r2SCAN+D4 predicts that tetragonal BeZnCd2Se4 (P-42m, no. 111) has an average high-frequency dielectric constant of 6.294 and a directionally averaged long-wavelength refractive index of 2.509.

r²SCAN predicts that orthorhombic ZrMo2O8 (biaxial ε∥ = -1.6%, (001) plane) has an average high-frequency dielectric constant of 3.504 and a directionally averaged long-wavelength refractive index of 1.872.

PBEsol predicts that tetragonal K3RbSr4Bi4 (I4mm, no. 107) (remark: doubtful) has an average high-frequency dielectric constant of 7.160 and a directionally averaged long-wavelength refractive index of 2.676.

In experiments on LiKSO4 (II, P63), the size of the birefringence is 0.0006 (at 546.1 nm). In experiments on LiKSO4 (P63), the refractive index is 1.4723 (at 589 nm, in the basal plane, 298 K). PBEsol predicts that LiKSO4 (I-4) has an average high-frequency dielectric constant of 2.116, a directionally averaged long-wavelength refractive index of 1.455 and a Δn (ne − no) of -0.004.

PBEsol gives monoclinic MgCd2AsClI2 (Pm, no. 6) (remark: doubtful) an average high-frequency dielectric constant of 5.316 and a directionally averaged long-wavelength refractive index of 2.306.

N12 gives orthorhombic KCuTe (Cmcm, no. 63) an average high-frequency dielectric constant of 3.797 and a directionally averaged long-wavelength refractive index of 1.949.

PBEsol predicts that monoclinic Sr3Al2As4 (C2/c, no. 15) (biaxial ε∥ = +1.5%, (100) plane) (remark: doubtful) has an average high-frequency dielectric constant of 9.562 and a directionally averaged long-wavelength refractive index of 3.092.

PBEsol predicts that cubic MgTiRhTl (F-43m, no. 216) (remark: doubtful) has an average high-frequency dielectric constant of 27.03 and a directionally averaged long-wavelength refractive index of 5.199.

r2SCAN+D4 predicts that monoclinic Mg5AsP7 (Cm, no. 8) (remark: doubtful) has an average high-frequency dielectric constant of 10.75 and a directionally averaged long-wavelength refractive index of 3.279.

HLE16 gives monoclinic CsNaTeBr4Cl2 (C2, no. 5) an average high-frequency dielectric constant of 2.561 and a directionally averaged long-wavelength refractive index of 1.600.

PBEsol gives cubic Sr2ScSbO6 (Fm-3m, no. 225) an average high-frequency dielectric constant of 4.248, a directionally averaged long-wavelength refractive index of 2.061 and a Δn (ne − no) of 0.000.

SG4 predicts that orthorhombic ordered Mg0.75Cd0.25O (Cmmm, no. 65) has an average high-frequency dielectric constant of 3.902 and a directionally averaged long-wavelength refractive index of 1.975.

r²SCAN predicts that rhombohedral ordered Ga1.5In0.5S3 (R3, no. 146) (remark: doubtful) has an average high-frequency dielectric constant of 8.979 and a directionally averaged long-wavelength refractive index of 2.997.

PBEsol gives orthorhombic NaSe (Cmce, no. 64) (remark: doubtful) an average high-frequency dielectric constant of 7.144 and a directionally averaged long-wavelength refractive index of 2.673.

PBEsol predicts that orthorhombic Cs2CdSe2 (Ibam, no. 72) has an average high-frequency dielectric constant of 4.519 and a directionally averaged long-wavelength refractive index of 2.126.

PBEsol predicts that triclinic Be3ZnCd2S4Se2 (P1, no. 1) has an average high-frequency dielectric constant of 6.331 and a directionally averaged long-wavelength refractive index of 2.516.